Computed values

Task: estimate the PBE0-D3(BJ)//ωB97X-D3(BJ) result for the gas-phase addition Mo((CH3)3CN)2(N(CH3)2)2 + HCl → Mo((CH3)3CNH)((CH3)3CN)(N(CH3)2)2Cl (remark: not checked against measurements).
Answer: reaction enthalpy at 298 K -82.6 kJ/mol

Task: estimate the DD-PBE0 on HSE06 geometries result for Pd_Ga in hexagonal gallium(III) nitride (charge 0, spin 3/2, about C3v symmetry, nucleus: Ga with 4 N at 1.94 to 1.95 Å, 3.21 Å from the atom with the most spin, mean of 3 alike) (remark: the isotropic part lacks core polarization).
Answer: isotropic ⁶⁹Ga hyperfine coupling a -7.26 MHz and axial ⁶⁹Ga hyperfine coupling b (A∥ = a + 2b) 0.80 MHz

Task: estimate the HSE06 result for V_Si-B_C in 4H-carborundum (No. 186) (on the hexagonal site of C and the hexagonal site of Si, net spin 0 μB at charge +1 and 1 μB at charge 0) (remark: one charge is never the lowest (negative U); the same atoms are lower as another defect; the spin is unsure; it has rearranged away from the named sites; such energies were too low in their lab check).
Answer: vertical emission energy if radiative (electron capture at charge +1) 0.36 eV, vertical photoionization energy (electron release from charge 0) 1.46 eV, vertical emission energy if radiative (hole capture at charge 0) 1.68 eV and vertical photoionization energy (hole release from charge +1) 2.78 eV

Task: estimate the r2SCAN with semicore states result for a Ga atom (bonded to 4 O at 1.79 to 1.89 Å) in amorphous InGaO_x (In/Ga = 1/1) (defect-free, quenched sample 8) (remark: such values missed their lab check; a learned potential made the glass).
Answer: quadrupole coupling C_Q of ⁷¹Ga -19.2 MHz

Task: estimate the HSE06 ΔSCF on r2SCAN+rVV10 geometries result for an N atom (in C8H20HfN2; bonded to 2 C and Hf, and to Hf of the surface) of the adsorbed product of the step O-H* + O-Hf(NEt2)3* → (O)2Hf(NEt2)2* + HNEt2 (earlier: Hf(NEt2)4 binds at O-H and loses NEt2 as HNEt2) on hydroxylated monoclinic HfO2(-111), with 2.3 terminal OH and 2.3 bridging OH per nm² (coverage 0.76 per nm²) (remark: not checked against measurements; the product may have lower forms).
Answer: core-level N 1s binding-energy shift (relative to N bonded to 2 C and Hf in gaseous Hf(NEt2)4) 0.18 eV

Q: What does PBE0-D3(BJ)/SMD//B3LYP-D4 give for the Mo-O bond-breaking step in wet etching of MoO3 (modeled by the MoO2(OH)-OMoO2OH cluster) by liquid water (6 further explicit waters, in pure water, hydrolysis) (remark: this method missed its lab check; includes the metal's uptake of water; the metal may hold too few waters; forms with a further bridge, which can be much lower, were left out)?
A: The Gibbs energy of the reactant complex relative to the separated reactants (25 °C) is -21.5 kJ/mol, the Gibbs energy of the transition state relative to the separated reactants (Mo-O breaks, 25 °C) is 37.3 kJ/mol and the Gibbs energy of the product complex relative to the separated reactants (25 °C) is -5.3 kJ/mol.

Q: What does one-shot HSE06 on r2SCAN+rVV10 orbitals and geometries give for a substrate-free HfO2 film with a thickness of 6 cation layers, cut parallel to the (111) plane of the polar Pca21 crystal (polar axis c, with 1 × (OH⁻ added on the positive face and H⁺ added on the negative face), doped with 2 Y for Hf and 1 O vacancy per 45 Å² cell, dopants in the outermost cation layer at the polarization's negative face) (remark: not checked against measurements; includes a lasting rearrangement of the host; sensitive to the arrangement of H; the k-mesh can miss a band edge)?
A: The ionisation energy (polarization's positive face) is 7.28 eV, the ionisation energy (polarization's negative face) is 5.73 eV, the electron affinity (polarization's positive face) is 2.57 eV, the electron affinity (polarization's negative face) is 1.02 eV and the calculated band gap (counting any surface states) is 4.71 eV.

Task: estimate the HSE06 ΔSCF on r2SCAN+rVV10 geometries result for a C atom (in C3H9Si; bonded to 3 H and Si; one of 3 alike) of the adsorbed product of the step O-H* + SiMe3(NMe2) → O-SiMe3* + HNMe2 on hydroxylated wurtzite ZnO(10-10), with 3.0 terminal OH, 3.0 bridging OH and 3.0 H2O per nm² of surface (coverage 0.75 per nm²) (remark: not checked against measurements; the product may have lower forms).
Answer: core-level C 1s binding-energy shift (relative to C bonded to 3 H and Si in gaseous SiMe3(NMe2)) -0.98 eV